Simulation summary

With RPA@PBEsol, we obtain for Co2B (I4/mcm) (spins ferromagnetic) (remark: doubtful: it includes the strain energy of another functional's geometry) an energy of formation of -0.1 eV/atom.